DFT-r2SCAN predicts that an O atom (bonded to 1 In and 3 Ga; to 1 In and 2 Ga without the defect; 3.87 Å from the defect) at interstitial H (charge -1; as H on metal; nearest metals In at 1.8 Å, Ga at 2.0 Å, Zn at 2.0 Å, Ga at 2.8 Å and Ga at 3.1 Å) in amorphous InGaZnO_x (In/Ga/Zn molar ratio 3/2/1) (remark: such values missed their lab check; a learned potential made the glass; usually not the lowest form at this charge) has a quadrupole coupling C_Q of ¹⁷O of -3.52 MHz and a field-gradient asymmetry η of 0.85. LC-ωPBE-D3(BJ)/SMD//B3LYP-D4 predicts that the wet-etch step in which NH3 in water breaks the Si-O bond of the SiO2 cluster model SiF3-OSiH3 (3 additional explicit water molecules, 1 M etchant, associative mechanism) (remark: this method missed its lab check; the change with temperature is unreliable; another of the molecules may react from a side branch more easily) has a log10 of the Eyring rate per bond in s⁻¹ (80 °C, 1 mol/L of etchant) of 6.0. DFT-HSE06 gives Li incorporated on the Sc sublattice in ordered Sc0.125Al0.875N (space group Cm) (atomically ordered alloy) (remark: the host's gap may be too narrow) a transition level above valence band (0/-1) of 1.31 eV, a transition level below conduction band (0/-1) of 4.04 eV, a transition level above valence band (-1/-2) of 1.99 eV and a transition level below conduction band (-1/-2) of 3.36 eV. DFT-r2SCAN gives Si3N4 (space group P31c) (α-Si3N4-type structure, sheared in the [-12-10] direction on (0001) planes, other five stress components relaxed) (remark: the indices depend on the axes' setting, which may be turned 180° about c from the usual one) a true shear stress (at 1.4% shear strain) of 1.90 GPa, a true shear stress (at 3.5% shear strain) of 4.76 GPa, a true shear stress (at 7% shear strain) of 9.47 GPa, a true shear stress (at 10.5% shear strain) of 14.1 GPa, a true shear stress (at 14% shear strain) of 18.6 GPa and a true shear stress (at 17.5% shear strain) of 22.9 GPa.